Simulation summary

| formula | symmetry | method | ab-plane hole mass [m0] | hole mass parallel to the c-axis [m0] |
|---|---|---|---|---|
| tetragonal NaCuTe | P4/nmm | r²SCAN | 0.39 | 1.6 |